Mg2TaPd9 (P4/mmm), neutral Pd vacancy (site 2 of 4), 24-atom cell; MS-PBEl; density of states within about 0.4 eV of the Fermi level 0.624 states/eV per atom
MgLu2TiO6 (P21/c), neutral Li interstitial, 40-atom cell; PBEsol; net spin moment of the cell 1 μB; largest spin moment on one atom 0.216 μB